Computed values

| Formula | Case | Theory | Remark | Quadrupole coupling C_Q of ⁷¹Ga [MHz] |
|---|---|---|---|---|
| amorphous InGaZnO4 | Ga atom (bonded to 4 O; 2.98 Å from the defect) at an O vacancy holding one H (charge -1; as H on metal; the missing O was bonded to 1 In, 1 Ga and 1 Zn; nearest metals Zn at 2.0 Å, In at 2.1 Å, Ga at 2.2 Å, Ga at 2.6 Å and Ga at 2.9 Å) | HSE06 on r²SCAN geometries | such values missed their lab check; a learned potential made the glass; it may ionize in a larger cell; metals trap two of the electrons, and in HSE06 such forms are almost never as stable as charge +1 | 13.2 |